DFT results

Q: What does HSE06 ΔSCF on r²SCAN geometries give for a Zn atom (neighbours O at 1.96, 2.10, 2.17 and 2.19 Å; H at 1.65 Å; nearest metal Ga at 2.84 Å; 1.65 Å from the defect) at interstitial H (charge -1; as H on metal; nearest metals Zn at 1.6 Å, In at 1.9 Å, Zn at 2.9 Å, In at 3.1 Å and Ga at 3.2 Å) in melt-quenched amorphous InGaZnO4 (quench rate 270 K/ps) (remark: not checked against measurements; a learned potential made the glass; usually not the lowest form at this charge; without the cell's charged background, about 0.2 eV higher per unit of positive charge)?
A: The Zn 2p XPS binding energy shift vs. the mean over Zn atoms in the defect-free film is 0.21 eV.

Q: What does HSE06 ΔSCF on r²SCAN+rVV10 geometries give for a Cl atom (bonded to Hf; Cl-Hf 2.32 Å; one of 2 alike) of intact adsorbed HfCl4 on amorphous SiO2 with 4.1 Si-CH3 per nm² (coverage 0.69 per nm²) (remark: its lab check passed, but had no case like this; one small patch, and a learned potential made the glass; at best metastable, as a reacted form is lower)?
A: The E_B(Cl 2p3/2) (adsorbate-free surface E_vac = 0, calibrated to one experimental line) is 203.67 eV.

Q: What does ωB97M-V/SMD//B3LYP-D4 with 12 explicit outer waters give for [CrF3(H2O)3] + F⁻ = [CrF4(H2O)2]⁻ + H2O in water (remark: this method missed its lab check; the method's mean absolute error on like measurements is 1.8 log units)?
A: The log10 of the stability constant at 25 °C is 1.8 and the standard Gibbs free energy of reaction at 25 °C is -10.5 kJ mol⁻¹.

Task: estimate the PBE0-D3(BJ) result for gaseous Ga(thd) (thd: 2,2,6,6-tetramethyl-3,5-heptanedionato).
Answer: dipole moment μ 2.86 D, energy of the highest occupied molecular orbital -6.45 eV, theoretical frontier orbital energy gap 5.06 eV, zero-point energy (ZPE) 740.2 kJ mol⁻¹, S°_298 532 J/(mol K) and harmonic vibrational frequency of the most intense IR band 1573 cm-1

Q: What does r²SCAN give for Ni on C's site in C (space group Fd-3m) (net spin 1 μB at charge +1 and 2 μB at charge 0) (remark: the spin is unsure)?
A: The total mass-weighted distortion ΔQ (+1/0) is 0.81 amu^½ Å and the maximum atomic displacement between charge states +1 and 0 is 0.08 angstrom.

Q: What does optB88-vdW//rev-vdW-DF2 give for cyclo[C(C)CCHCHCH]* on Ir(211) (remark: the same calculation in rev-vdW-DF2 missed its lab check)?
A: The ΔE_form (ref. CH4(g) and H2(g)) is 5.90 eV.

Q: What does r²SCAN-D4//ωB97X-D3(BJ) give for the gas-phase ion-pair formation e⁻ + Si(O)Me → SiO⁻ + CH3⁺ + e⁻ (remark: not checked against measurements)?
A: The minimum energy thermochemically required for the reaction at 0 K is 10.95 eV.

Q: What does HSE06 give for the Cl_{S} defect in 3R-molybdenum disulfide (space group R3m) (on the 3a site with 3 Mo neighbours at a mean 2.40 Å) (remark: this method missed its lab check)?
A: The highest stable defect charge state is 1 e.

Q: What does ωB97M-V/SMD//B3LYP-D4 give for Ge–Ge bond scission in the Ge model cluster GeF3–GeH3 by F⁻(aq) (3 further explicit waters, etchant at 1 mol/L, associative path) (remark: this method missed its lab check; ωB97M-V's barriers for Ge and SiGe are far above those from measured etch rates)?
A: The Gibbs free energy barrier at 25 °C (largest rise from the reactants or any preceding minimum) is 145.2 kJ mol⁻¹, the lg(k/s⁻¹) per bond from Eyring theory at 25 °C and c(etchant) = 1 mol/L is -12.6 and the log k_2 (Eyring, per bond, k_2 in M⁻¹ s⁻¹, 25 °C, infinite dilution) is -11.0.

Q: What does r²SCAN give for F on O's site next to a vacancy of N in Si2N2O (space group Cmc21) (charge -2, atom: F with 1 Si at 1.71 Å, part of the defect)?
A: The ground-state partial charge on fluorine from Bader analysis is -0.89 e.

Task: estimate the optB86b-vdW on r²SCAN geometries result for the Cu_{N} defect in tungsten mononitride (space group Pm-3m) (rich limits set by the pure elements or spontaneous vacancies, ignoring other compounds) (remark: not checked against measurements).
Answer: Cu impurity formation energy in the W-rich limit, referenced to bulk Cu 2.39 eV and Cu impurity formation energy in the N-rich limit, referenced to bulk Cu 3.48 eV

Q: What does r²SCAN+rVV10//rev-vdW-DF2 give for an adlayer of OH on Si-terminated Mo3Si(110) (1.35 nm² cell) (remark: not checked against measurements)?
A: The average formation energy per adsorbed species at 0.7 per square nanometre, relative to H2O and H2 in the gas phase is -0.83 eV and the average formation energy per adsorbed species at 8.9 per square nanometre, relative to H2O and H2 in the gas phase is -0.95 eV.

Task: estimate the r²SCAN+rVV10 result for an unsupported 8-cation-layer ZrO2 (100) slab cleaved from the tetragonal P42/nmc phase (indexed on a 3.6 × 3.6 × 5.2 Å cell, with 1 × (O replaced by 2 Cl) on each face per 37 Å² cell) (remark: not checked against measurements).
Answer: E_surf (mean of both faces, relative to the crystal and free HCl and H2O at 0 K) 0.67 J/m², energy with respect to the bulk monoclinic (P21/c) phase and isolated HCl and H2O molecules at 0 K 256.5 meV per cation, ΔE_bulk of the parent phase relative to the m-phase (P21/c) 60.9 meV per cation and absolute vacuum-level difference between the two surfaces 0.02 eV

Task: estimate the r²SCAN result for a titanium nitride(3 1 1) slab (space group Fm-3m) (15.3 Å slab, relaxed in the 1×1 cell, cut between atomic planes 0.64 Å apart, with N outermost on one side and Ti on the other, on the side cut with N outermost, for the outermost N atom) (remark: r2SCAN probably overstates the clean faces' magnetism).
Answer: atomic displacement along the outward surface normal from the bulk-truncated position -0.19 angstrom, displacement parallel to the surface from the ideal bulk site 0.22 angstrom, partial charge from Bader analysis -1.39 e, minimum N-Ti distance 1.909 angstrom and site-resolved magnetic moment 0.00 Bohr magnetons

Task: estimate the ωB97M-V//ωB97X-D3(BJ) result for the TaCl + H⁻ channel of DEA to gaseous TaHCl (remark: not checked against measurements; includes a large, rough spin-orbit shift; a ground state's spin is unsure).
Answer: minimum energy thermochemically required for the reaction at 0 K 2.01 eV

Q: What does r²SCAN+rVV10 give for the band of the antisymmetric Hf-O stretch of O bonded to three Hf (mixed with the skeletal bend at Hf bonded to seven O; one mode per cell) at the reacting site after the step O-H* + HfI4 → O-HfI3* + HI on hydroxylated m-HfO2(-111) with 2.3 terminal and 2.3 bridging OH groups per nm² (1.3 nm² cell) (remark: such values missed their lab check in r2SCAN+rVV10; the product may have lower forms)?
A: The harmonic vibrational wavenumber ν̃ is 672 cm-1 and the ω_harm (D in place of H) is 665 cm-1.

Task: estimate the B2GP-PLYP-D3(BJ)//ωB97X-D3(BJ) result for the gas-phase ion-pair formation e⁻ + GaCl(NH2) → GaCl⁺ + NH2⁻ + e⁻ (remark: not checked against measurements).
Answer: minimum energy thermochemically required for the reaction at 0 K 10.57 eV

Q: What does HSE06 ΔSCF on r²SCAN+rVV10 geometries give for a C atom (bonded to H and 2 C) of intact adsorbed acetylacetone (enol) on a-Al2O3 with OH coverage of 7.2 nm⁻² (coverage 0.90 per nm²) (remark: not checked against measurements; one small patch, and a learned potential made the glass; the surface is metastable, as it has a lower form)?
A: The C 1s XPS chemical shift vs. C bonded to H and 2 C in the free acetylacetone (Hacac) molecule is 0.33 eV.

Task: estimate the CCSD(T)//ωB97X-D3(BJ) result for the removal of SiH3 from gaseous Ge(SiH3)2 to leave Ge(SiH3) (remark: not checked against measurements).
Answer: ΔE_diss(0 K) 2.48 eV

Task: estimate the r²SCAN result for Si at the Σ9 (221)[1-10] symmetric tilt grain boundary in fcc Rh (substituting for Rh, 2.31 solute atoms per nm²).
Answer: minimum Si-Rh distance 2.34 angstrom, Bader charge q_B of the Si impurity 0.93 e and increase in normal expansion over the pure, solute-free grain boundary -0.10 angstrom

Task: estimate the r²SCAN on r²SCAN+rVV10 geometries result for a Hf atom (bonded to 4 N) of gaseous tetrakis(dimethylamido)hafnium (Hf(NMe2)4) (isolated molecule).
Answer: Bader effective charge of hafnium in the ground state 2.32 e and Hf Bader charge (core-hole state, incl. hole charge) 2.31 e

Task: estimate the HSE06 (relaxed in HSE06) result for an interstitial N2 in amorphous InGaZnO_x (In:Ga:Zn = 2:1:3) (at a site beside a void where it rests at charge 0 as an N2 molecule, with N bonded to Zn at 2.24 Å, Zn at 2.46 Å, and N bonded to no metal, Fermi level at the conduction band minimum, against N2 gas) (remark: a learned potential made the glass; not checked against measurements; without dispersion; one site in one model).
Answer: defect formation energy, q = 0 1.95 eV

Task: estimate the r²SCAN+rVV10 result for the reaction P-O + H2O → P-OH + H-O of one molecule with one P-O bond in phosphosilicate glass with one P to eight Si (modelled as Si32P4O74) (at one 1.58 Å bond picked for a low transition state and for a low product, with the attacked P bonded to 4 O, and the leaving O to 1 P and 1 Si at an angle of 147° to the bond) (remark: the glass is a bond-switching model; the highest of 2 saddles; the H passes by way of another atom; a higher saddle may lie on the way).
Answer: theoretical Γ-point band gap of the cell at the transition state 5.34 eV

Q: What does rev-vdW-DF2 give for bond scission in SiIN(CH3)2* yielding SiN(CH3)2* + I* on Si-terminated TiSi(210) (axes chosen so that b < c < a) (remark: not checked against measurements)?
A: The ΔE_r (each adsorbed species calculated separately) is 0.02 eV.